Simulation summary

| crystal | symmetry | functional | magnetization M [μB per atom] |
|---|---|---|---|
| NaTmS2 | R-3m | PBEsol | 0.49 |